Compound	Space group	Case	Theory	Remark	Formation energy E_f [eV]
Hf3ZrSe3Te5	P3m1	neutral Hf(i), 48-atom simulation cell, with respect to the elemental phases	rVV10	-	0.00
BaIn2Sb	P4mm	neutral Sb(In), 32-atom simulation cell, with respect to the elemental phases	r2SCAN meta-GGA	-	0.69
Mg2Sc2Ag3Zn	P-4m2	neutral V(Sc), 32-atom simulation cell, with respect to the elemental phases	HSE06 hybrid DFT	doubtful: it includes the strain energy of another functional's geometry	1.99
Sn3Si4C3	Cm	neutral V(Si) (next to 3 Si), 30-atom simulation cell, with respect to the elemental phases	PET-MAD-S 1.6 (machine-learned potential)	-	1.42
Ti2TaSn	P4/mmm	neutral Ta(Ti), 32-atom simulation cell, with respect to the elemental phases	SevenNet-0 (machine-learned potential)	-	0.50
K2NaSbCl6	R3	neutral Sb(Cl) (site 1 of 2), 30-atom simulation cell, with respect to the elemental phases	r²SCAN+D3(BJ)	-	3.56
ZrTiSi	P4/nmm	neutral N interstitial, 24-atom cell, from the pure elements	r2SCAN meta-GGA	-	-2.56
Zr6Pb2O	P4/mnc	neutral V(Zr) (site 1 of 2), 36-atom simulation cell, with respect to the elemental phases	HSE06 hybrid DFT	doubtful: it includes the strain energy of another functional's geometry	1.55
Mg3Pd4Al2	P-3m1	neutral Al-on-Pd antisite (8-fold site), 36-atom cell, from the pure elements	PET-OMat-S (machine-learned potential)	-	1.52
Cu2HgSnSe3Te	Cm	neutral Sn(Hg), 32-atom simulation cell, with respect to the elemental phases	r²SCAN+SOC	doubtful: it includes the strain energy of another functional's geometry	0.72
NaCaCoH6	F-43m	neutral V(Ca), 36-atom simulation cell, with respect to the elemental phases	WC	doubtful: it includes the strain energy of another functional's geometry	7.17
Ti2Rh	Cmcm	neutral V(Ti) (next to 4 Rh and 10 Ti), 36-atom supercell, Ti-rich conditions	HSE06 hybrid DFT	doubtful: it includes the strain energy of another functional's geometry	2.25
La2Pd4BiSb3	P-4m2	neutral Sb(i), 30-atom simulation cell, with respect to the elemental phases	HSE06 hybrid DFT	doubtful: it includes the strain energy of another functional's geometry	1.89
Ni3Cu	C2/m	neutral Ni vacancy (next to 4 Cu and 8 Ni), 36-atom cell, Cu-rich	GGA-PBEsol	-	1.53
SnPtS4	P-3m1	neutral Sn interstitial, 36-atom cell, from the pure elements	TM	doubtful: it includes the strain energy of another functional's geometry	1.22
SrCaZn2Si2	P-3m1	neutral Ca-on-Zn antisite, 24-atom cell, from the pure elements	r²SCAN+SOC	-	1.89
Pt4GeSi	P4/mmm	neutral Pt-on-Ge antisite, 24-atom cell, from the pure elements	PET-MAD-S 1.6 (machine-learned potential)	-	2.45
Ba3Al2Sn3	P21/m	neutral V(Ba) (12-fold site), 32-atom simulation cell, with respect to the elemental phases	r²SCAN+D3(BJ)	doubtful: it includes the strain energy of another functional's geometry	2.64
La3GeN	C2/m	neutral La vacancy (13-fold site), 30-atom cell, from the pure elements	PET-MAD-S 1.6 (machine-learned potential)	-	1.17
Sn3GeSi2N8	R3m	neutral Si(N) (next to 1 Ge), 28-atom simulation cell, with respect to the elemental phases	GGA-PBEsol	-	6.51
MnFeAl2	Fm-3m	neutral Fe-on-Al antisite, 32-atom cell, from the pure elements	r²SCAN+rVV10	-	-0.05
VMo2CrO6	R3	neutral Vac(V), 40-atom simulation cell, with respect to the elemental phases	r²SCAN-L	doubtful: it includes the strain energy of another functional's geometry	2.07
RuCo3Si8	Fmmm	neutral Si(Co) (site 2 of 2), 24-atom simulation cell, with respect to the elemental phases	DFT-LDA	doubtful: it includes the strain energy of another functional's geometry	1.83
La2AgAl7	P-4m2	neutral Al(i), 30-atom simulation cell, with respect to the elemental phases	PET-OMat-S (machine-learned potential)	-	2.35
Mg3Y3Cu2Ga	P31m	neutral Ga(Mg), 27-atom simulation cell, with respect to the elemental phases	SOGGA	doubtful: it includes the strain energy of another functional's geometry	-0.77
La4SnPTe2	P2/m	neutral P(Te) (site 2 of 2), 32-atom simulation cell, with respect to the elemental phases	GGA-PBEsol	-	0.28
AgCu8In3	P3m1	neutral V(Cu) (site 4 of 4), 36-atom simulation cell, with respect to the elemental phases	HSE06 hybrid DFT	doubtful: it includes the strain energy of another functional's geometry	0.78
Ba3Sc2WO9	P-3m1	neutral Sc(i), 30-atom simulation cell, with respect to the elemental phases	HSE06 hybrid DFT	doubtful: it includes the strain energy of another functional's geometry	3.43
TiAl2	Pmmn	neutral Al-on-Ti antisite, 24-atom cell, Al-rich	GGA-PBEsol	-	-0.46
CuGaSn3O8	Cm	neutral V(O) (site 2 of 6), 26-atom simulation cell, with respect to the elemental phases	HSE06 hybrid DFT	doubtful: it includes the strain energy of another functional's geometry	2.90
Al	P31m	neutral Al vacancy (site 3 of 4), 54-atom cell, from the pure elements	EAM (force field)	-	0.82
MnPd5As	P4/mmm	neutral Mn(i), 28-atom simulation cell, with respect to the elemental phases	AM05	doubtful: it includes the strain energy of another functional's geometry	0.29